Computed values

Within r2SCAN+rVV10, the (001) surface of SbAsSe3 (space group Pnma) is found to have a surface formation energy of 0.20 J/m².

Within r2SCAN, the LiSmS2 (101) surface (space group I41/amd, tetragonal) is found to have a surface formation energy of 0.53 J/m².

the ThPtSi (103) surface (space group I41md, tetragonal) was studied in r2SCAN, where its surface formation energy equals 1.62 J/m².

The (100) surface of MgBe8Cd7Ge16P32 (space group I-4) was studied in r2SCAN, where its surface formation energy equals 1.42 J/m².

The (331) surface of LiCaSb (space group F-43m) was studied in r2SCAN+rVV10, where its surface formation energy equals 0.59 J/m².

the Ba2Nb15O32 (01-18) surface (space group R-3, rhombohedral) was studied in r2SCAN (remark: perhaps lowered by a distortion), where its surface formation energy equals 1.22 J/m².

the Ba2CrO4 (010) surface (space group P21/c, monoclinic) was studied in r2SCAN, where its surface formation energy equals 0.71 J/m².

the Mg2ZnSe2S (110) surface (space group Cmc21, orthorhombic) was studied in r2SCAN+rVV10, where its surface formation energy equals 0.58 J/m².